Calculated properties

With DFT (r2SCAN), we obtain for monoclinic Na2CN2 in C2/m a calculated band gap of 3.75 eV.

Calculations on Al3As2P in Cmc21 with hybrid DFT (HSE06) yield a calculated band gap of 2.48 eV.

Calculations on tetragonal BaMgPt intermetallic in P4/nmm with DFT (r2SCAN) yield a calculated band gap of 0.00 eV.

With DFT (r2SCAN), we obtain for CaY2Pd3 in P-1 a calculated band gap of 0.00 eV.